V_S^{×} in HgAg2SiSe3S in Cm, #8 was studied in r2SCAN+rVV10, where its total magnetic moment difference (cell with one vacancy minus perfect cell) equals 0.00 μ_B.
V_V^{×} in V3Sc2O8 in P-1, #2 was studied in r2SCAN+U, where its total magnetic moment difference (cell with one vacancy minus perfect cell) equals 3 μ_B.